formula & case & functional & remark & result \\
\hline
TiBr$_4$ adsorption complex on clean Ru(0001) & coverage 0.99 per nm², intact & r2SCAN+rVV10 & this method missed its lab check; partly dissociated, with a bond stretched by over 18% & adsorption energy, negative when adsorption is favourable -4.43 eV \\
SiH$_3$I* on Si-terminated CoSi$_2$(111) & - & rev-vdW-DF2 & this method missed its lab check & surface binding energy of the adsorbate, E$_b$ (negative if bound) -0.39 eV; formation energy relative to SiH$_4$(g), HI(g) and H$_2$(g) -1.04 eV \\
clean p(2×2) Si(100) with tilted (buckled) surface dimers and adsorbed H$_2$O & coverage 0.85 per nm², intact & rev-vdW-DF2//r2SCAN+rVV10 & the same calculation in r2SCAN+rVV10 missed its lab check & adsorption energy, negative when adsorption is favourable -0.79 eV \\
CH$_2$NH adsorbed at the Al-terminated γ-TiAl(110) surface & - & r2SCAN+rVV10//rev-vdW-DF2 & the same calculation in rev-vdW-DF2 missed its lab check; the slab's lower magnetic state isn't used & surface binding energy of the adsorbate, E$_b$ (negative if bound) -1.77 eV; formation energy relative to CH$_4$(g), NH$_3$(g) and H$_2$(g) 0.92 eV \\
H$_2$O adsorbed on H-terminated Ge(110), with one H on each top Ge atom & coverage 0.74 per nm², intact & rev-vdW-DF2//r2SCAN+rVV10 & not checked against measurements & adsorption energy, negative when adsorption is favourable -0.12 eV \\
ZrBr3 adsorbed on Si-terminated ZrSi2(021) (axes c < a < b) & - & optB88-vdW//rev-vdW-DF2 & the same calculation in rev-vdW-DF2 missed its lab check & surface binding energy of the adsorbate, E$_b$ (negative if bound) -3.53 eV; formation energy w.r.t. Zr(s) + HBr(g) + H$_2$(g) -6.50 eV \\
N$_2$O adsorbed on a bare NiAl(110) slab & coverage 1.08 per nm², intact & vdW-DF2 & the same calculation in r2SCAN+rVV10 missed its lab check; at best metastable, as a reacted form is lower in r2SCAN+rVV10 & adsorption energy, negative when adsorption is favourable -0.97 eV \\
W(CO)$_6$ adsorption complex on clean Rh(111) & coverage 1.01 per nm², intact & vdW-DF2 & the same calculation in r2SCAN+rVV10 missed its lab check; at best metastable, as a reacted form is lower in r2SCAN+rVV10 & adsorption energy, negative when adsorption is favourable -0.41 eV \\
atomic chlorine adsorbed on iridium (111) with chlorine preadsorbed at 6.8 atoms/nm² & 1.03 nm² cell & optB88-vdW//rev-vdW-DF2 & the same calculation in rev-vdW-DF2 missed its lab check on clean surfaces & surface binding energy of the adsorbate, E$_b$ (negative if bound) -2.94 eV; change in adsorption energy relative to the clean surface (positive = weaker binding) 0.18 eV \\
adsorbed H atom on the bare (111) surface of nickel & coverage 1.20 per nm² & r2SCAN+rVV10 & this method missed its lab check & adsorption energy, negative when adsorption is favourable -2.93 eV; adsorption energy referenced to half a gas-phase H$_2$ molecule -0.60 eV \\
BH$_3$ adsorbed on a bare RuAl(110) slab & coverage 1.00 per nm², intact & rev-vdW-DF2 & the same calculation in r2SCAN+rVV10 missed its lab check; partly dissociated, with a bond stretched by over 18%; counts from the monomer, though the vapour can be largely dimers & adsorption energy, negative when adsorption is favourable -2.66 eV \\
dicobalt hexacarbonyl tert-butylacetylene adsorbed on a free sheet of graphene & coverage 0.77 per nm², intact & rev-vdW-DF2//r2SCAN+rVV10 & not checked against measurements & adsorption energy, negative when adsorption is favourable -0.72 eV \\
NiCp2 adsorbed on hydroxylated monoclinic HfO2(-111), with 2.3 terminal OH and 2.3 bridging OH per nm² & coverage 0.76 per nm², intact & RPBE-D3//r2SCAN+rVV10 & not checked against measurements & adsorption energy, negative when adsorption is favourable -0.73 eV \\
SiO adsorbed on Al-terminated Al3Ti(110) & - & RPBE//rev-vdW-DF2 & the same calculation in rev-vdW-DF2 missed its lab check; some starts fell apart, so it may be short-lived & surface binding energy of the adsorbate, E$_b$ (negative if bound) -1.88 eV; formation energy relative to H$_2$O(g), SiH$_4$(g) and H$_2$(g) -0.53 eV \\
HfCp(NMe2)3 adsorbed on hydroxylated bixbyite Y2O3(111), with 3.1 bridging OH per nm² & coverage 0.52 per nm², intact & r2SCAN+rVV10 & not checked against measurements; a bond of the surface opens & adsorption energy, negative when adsorption is favourable -1.48 eV \\
EtOH adsorbed on bare cubic TaN(100), distorted & coverage 0.65 per nm², intact & RPA@PBEsol//r2SCAN+rVV10 & not checked against measurements; the thin slab distorts; the surface is metastable, as it has a lower form & adsorption energy, negative when adsorption is favourable -1.04 eV \\